Calculated properties

ReSSe, sheet by DFT-LDA (remark: doubtful) => work function 4.27 eV
SSe₃SnTi, two-dimensional crystal, +1% uniaxial strain along a shortest lattice vector by WC+SOC (remark: doubtful) => work function 5.85 eV